Calculated properties

crystal & space group & case & method & remark & ionization energy [eV] \\
\hline
LaSO & Cmce & (110) slab, d_slab = 8.0 Å & HSE06@PBE & - & 4.38 \\
WMo2S6 & Cm & 2D sheet, 2-layer slab & PBE+D3(BJ) & doubtful & 5.30 \\